compound  symmetry  case  method  result
MgB2O4  P21/c  temperature: 300  DFT-r2SCAN  lattice contribution to the c-axis thermal conductivity at 300 K from Boltzmann transport theory at the r2SCAN level 3.80 W/m-K
(010)-oriented ScCo$_2$Sn$_2$ surface  Pmmn, #59  -  DFT-r2SCAN  work function Φ 4.08 eV